Simulation summary

DyAl2Si2 (P-3m1) by DFT-r2SCAN → average Bader charge of Dy 1.52 e, average Bader charge of Al 1.82 e, average Bader charge of Si -2.58 e
Ba3Cr2WO9 (P63/mmc) by r2SCAN+U → B_0 140 GPa
Pa(BH4)3 (Fm-3c) by DFT-r2SCAN → magnitude of m_s(Pa) with SOC 1.33 μ_B, total spin mag. moment incl. SO coupling 1.93 μB per formula unit
orthorhombic WO2 (Pnma) by r2SCAN+U → electron occupation of the 5d subshell per tungsten atom 3.7, centroid of the occupied W 5d PDOS (E_VBM = 0) -4.03 eV, electron occupation of the 2p subshell per oxygen atom 4.9, centroid of the occupied O 2p PDOS (E_VBM = 0) -4.86 eV
Ba4OSe3 (Pmm2) by r2SCAN+rVV10 → theoretical electronic band gap 2.2 eV
SrLaNi2P2 (P-3m1) by DFT-r2SCAN → magnitude of e²qQ/h at the La site 35.8 MHz, highest La NQR frequency 7.68 MHz, nickel electric field gradient (V_zz) 4.77 ×10²¹ V/m², electric field gradient asymmetry η at the nickel nucleus 0.00, magnitude of e²qQ/h at the Ni site 18.7 MHz, highest Ni NQR frequency 9.35 MHz
Cs2NaHgCl5 (Cmc21) by r2SCAN+rVV10 → E_form -1.8 eV per atom
Na2ZnPtO4 (P2/m) by DFT-r2SCAN → valence-band separation E_v1 − E_v2 0.93 eV